We ran PBE0 on Ta-site Hf (HfTa) in M'-YTaO4 (1 of 4 replaced) (remark: doubtful: the result may have an error that comes from the set-up or the analysis) and found that its calculated gap between filled and empty levels is 0.000 eV.

We ran PBE+D3 on the neutral Ga self-interstitial (Ga(i)) in CuAu-I ordered InGaAs2 (P-4m2) (32-site supercell) and found that its calculated gap between filled and empty levels is 0.000 eV.

When O-site P (P(O)) (4-fold site) in Mn2V2O7 (C2/m) (1 of 21 replaced) is calculated with r2SCAN, the calculated gap between filled and empty levels is 0.199 eV.

When Ga substituting for Cd (site 4 of 4) in Cd4Zn4Se3Te5 (Pm) (12.5% Ga) is calculated with PBE+D3(BJ), the calculated gap between filled and empty levels is 0.000 eV.

When BiSbTe3 (R3m) is calculated with PBE+D3, the calculated gap between filled and empty levels is 0.074 eV.

When Al2Ga2AsPSb2 (Pm) is calculated with PBE, the calculated gap between filled and empty levels is 0.000 eV.

We ran PBE+D3(BJ) on a neutral Se interstitial in trigonal Se (P3221) (27-atom cell) and found that its calculated gap between filled and empty levels is 0.126 eV.

We ran LDA on S-site I (IS) (next to 3 Mo) in W3MoS2Se6 (P3m1) (1 of 6 replaced) and found that its calculated gap between filled and empty levels is 0.000 eV.

When Si-site B (BSi) (site 1 of 2) in SnSi2Ge3 (P3m1) (dopant: B, 5.56%) is calculated with PBEsol, the calculated gap between filled and empty levels is 0.000 eV.

We ran HSE06 on a neutral vacant As site (VAs) (site 2 of 3) in In4Al2As3Sb3 (P1) (24-site supercell) (remark: doubtful: the step to a band edge, which was taken from another method's bands, may not hold here) and found that its calculated gap between filled and empty levels is 0.000 eV.

When P-site Si (SiP) in PdP2 (C2/c) (dopant: Si, 12.5%) is calculated with PBEsol, the calculated gap between filled and empty levels is 0.000 eV.

When Sb-site Bi (BiSb) in Sn2SbCl (R-3m) (1 of 7 replaced) is calculated with LAK, the calculated gap between filled and empty levels is 0.076 eV.

We ran r2SCAN+D3(BJ) on Ga5P2AsSb2 (R3m) and found that its calculated gap between filled and empty levels is 0.000 eV.

When Al-site Zn (ZnAl) (site 2 of 2) in InGaAlAs3 (P3m1) (dopant: Zn, 25%) is calculated with WC, the calculated gap between filled and empty levels is 0.000 eV.

When N-site C (CN) (site 1 of 6) in In2Ga3YN6 (P3m1) (dopant: C, 16.7%) is calculated with LDA, the calculated gap between filled and empty levels is 0.000 eV.

When Ga4Al4As3Sb5 (P1) is calculated with PBE+D3(BJ), the calculated gap between filled and empty levels is 0.000 eV.

When a neutral S-on-W antisite (next to 3 S and 3 Te) in W2S3Te (P3m1) (24-atom cell) is calculated with r2SCAN+rVV10, the calculated gap between filled and empty levels is 0.000 eV.

We ran r2SCAN on a neutral vacant Ga site (VGa) (site 2 of 3) in Ga3Al3PSb5 (P3m1) (36-site supercell) (remark: doubtful: the moment doesn't fit the electron count, so bands are partly filled on this k-mesh) and found that its calculated gap between filled and empty levels is 0.000 eV.

We ran HSEsol on a neutral Te-on-W antisite (TeW) in WMoTe4 (P-6m2) (24-site supercell) and found that its calculated gap between filled and empty levels is 0.000 eV.

When a neutral vacant S site (VS) in WMoS2Te2 (P-6m2) (24-site supercell) is calculated with PBE+D3(BJ), the calculated gap between filled and empty levels is 0.000 eV.

We ran BLYP on InGaAl2As2Sb2 (Pm) ((001) biaxial strain ε∥ = +1.2%, ordered-cell indexing) and found that its calculated gap between filled and empty levels is 0.000 eV.

When B substituting for Ge in diamond-cubic Ge (Fd-3m) (1 in 32) is calculated with GFN1-xTB (tight binding), the calculated gap between filled and empty levels is 0.000 eV.

When P-site S (SP) in a sheet of BP (1 of 16 replaced) is calculated with MS2, the calculated gap between filled and empty levels is 0.000 eV.

We ran HSE06 on Cd-site Cu (CuCd) in cubic CdSe (F-43m) (1 of 16 replaced) (remark: doubtful: the step to a band edge, which was taken from another method's bands, may not hold here) and found that its calculated gap between filled and empty levels is 0.340 eV.